Compound  Space group  Theory  Calculated width of the largest electronic gap close to E_F [eV]  Calculated energy separation between the highest filled and lowest empty states [eV]
La2 O9 W2  No. 2  DSH  5.745  5.745